Calculated properties

At the PBE0@PBE level, ordered Ge0.25Si0.75O2 in C2/m (+3% biaxial strain in the (100) plane, other dimensions held) shows a calculated lowest direct bandgap of 5.369 eV.
According to PBEsol, baddeleyite-type HfO2 (+1% biaxial strain in the (010) plane) has an elastic strain energy of 1.725 meV per atom and a half-trace of the in-plane stress tensor (compression negative) of 2.727 GPa.
At the PBEsol level, ZrPbO3 in P4mm shows an electron band mass of 0.33 m₀.
According to r2SCAN, a freestanding sheet of PtS has a lowest Γ-point phonon frequency excluding acoustic modes (imaginary reported as negative) of 117.6 cm^-1.
At the PBEsol level, Sr6N2PSb in P4/mmm (on the lattice of Ca6N2PSb) shows a ⟨d_NN⟩ of 2.560 angstrom and a ⟨d⟩ from the Sr site to its 2 NNs of 2.371 angstrom.
According to LDA, AlGa2InO6 in Cm (-3% uniaxial strain along [100]) has a reciprocal of the direction-averaged inverse hole effective mass of 2.744 m₀.
At the r2SCAN level, FeLiSiO4 in Pnma shows a magnetic moment per atom of 0.0 μB/atom.
At the optB88-vdW level, CuAg2Co in P2/m (+0.8% biaxial strain in the (010) plane) shows a magnetic moment per atom of 0.4 μB/atom.
At the PBE level, a sheet of ZrMoS4 shows a density of states N(E) averaged over approximately E_F ± 0.2 eV of 0.596 states/eV per atom.
At the LDA level, AlInPAs in R3m (-1% biaxial strain in the (0001) plane) (remark: without LO-TO splitting) shows an ω_max(Γ) of 397 cm^-1.
According to optB86b-vdW, a freestanding sheet of SnVSe4 (+0.75% biaxial strain in its plane) has a density of states N(E) averaged over approximately E_F ± 0.2 eV of 0.503 states/eV per atom, a degree of spin polarisation around E_F of 58.29 % and a maximum spin magnetic moment on a single atom of 0.939 μ_B.
According to PBEsol, a sheet of NbMoS4 (on the lattice of NbMoSe4) has a density of states N(E) averaged over approximately E_F ± 0.2 eV of 0.414 states/eV per atom.
At the PBEsol level, GaInSTe in Pmn2_1 (-1.5% uniaxial strain along [100]) shows a reciprocal of the direction-averaged inverse hole effective mass of 0.376 m₀, an elastic strain energy of 1.096 meV per atom and a uniaxial stress (+ tensile, − compressive) of -0.918 GPa.
According to PBEsol, tetragonal rutile VO2 (+2.4% biaxial strain in the (110) plane, other dimensions held) has a magnetic moment per atom of 0.3 μB/atom.
Measurements on Pb0.5Sr0.5TiO3 (alloy) find an optical gap of 3.55 eV (film). At the PBE level, Ti2PbSrO6 in I4mm (-2.25% uniaxial strain along [001], other dimensions held) shows a calculated band-gap energy of 1.9 eV.
When unstrained ZnS (phase not stated) is measured, the electronic permittivity is 5. When unstrained ZnS (β, F-43m) is measured, the refractive index is 2.36 (single crystal, at 600 nm). According to PBEsol, 4H-ZnS in P63mc (+1.6% biaxial strain in the (0001) plane) has a lowest Γ-point phonon frequency excluding acoustic modes (imaginary reported as negative) of 52.57 cm^-1, an average ε_∞ of 6.042 and an isotropically averaged refractive index n(λ → ∞) of 2.458.
According to PBE, AlInO3 in R3 has a calculated band-gap energy of 2.4 eV.
According to PET-OMat-S (machine-learned potential), CaCdPb in P-62m has a mean atomic volume of 29 Å^3/atom.
At the RPBE level, Sc2FeAlO6 in P4/mmm (at 12 GPa) shows a magnetic moment per atom of 0.2 μB/atom.
According to PBE, ordered Ge0.5Si0.5O2 in I-4 (-1% uniaxial strain along [100]) (remark: doubtful) has a reciprocal of the direction-averaged inverse hole effective mass of 5.023 m₀.
According to LDA, NiCoRuSi6 in I4mm (remark: doubtful: it includes the strain energy of another functional's geometry) has a formation enthalpy of -0.5 eV per atom.
At the r2SCAN level, PbGe in F-43m (+2.25% biaxial strain in the (110) plane) shows a mean atomic volume of 33 Å^3/atom.
According to LDA, Sn4Ge7Si in P3m1 has a calculated band-gap energy of 0.0 eV.
At the PBEsol level, WSnO5 in Pm shows a mean atomic volume of 14 Å^3/atom.
At the PBEsol level, HfN in P-6m2 (remark: doubtful: it includes the strain energy of another functional's geometry) shows an energy relative to the rock-salt phase of 398.1 meV per atom.
At the PBEsol level, SnGeSi4N8 in Pm (-3% uniaxial strain along [001]) shows a mean atomic volume of 11 Å^3/atom.
According to PBEsol, Hf2SrBaO6 in P4/mmm (-1.2% uniaxial strain along [001]) has a calculated band-gap energy of 3.5 eV.
According to PBE, VTaN2 in P3m1 has a crystal density of 9.028 g cm⁻³, a ⟨d_NN⟩ of 1.910 angstrom, an a-axis length of 3.094 angstrom, a unit-cell edge length c of 5.767 angstrom and a ⟨d⟩ from the Ta site to its 4 NNs of 2.097 angstrom.
According to PBE, SiGa in I-4m2 has a formation enthalpy of 0.3 eV per atom.
At the PBEsol level, CrCsCl3 in P6_3/mmc (on the lattice of CsCuCl3) shows a magnetic moment per atom of 0.8 μB/atom.
At the LDA level, GeSi6C in Pm (+3% biaxial strain in the (010) plane, other dimensions held) (remark: doubtful) shows a density of states N(E) averaged over approximately E_F ± 0.2 eV of 0.093 states/eV per atom.
According to r2SCAN, a freestanding sheet of FeMnP2O6 has a work function of 5.9 eV.